First-principles data

* Mo35C4 (I4/mmm): DFT-r2SCAN ΔEf 0.03 eV/atom
* Ti2Si2O7 (C2/m): r2SCAN+U ΔEf -3.15 eV/atom
* La3In2Ga3O12 (Ia-3d): DFT-r2SCAN ΔEf -2.71 eV/atom
* Ba2IrO5 (Pnma): DFT-r2SCAN ΔEf -2.07 eV/atom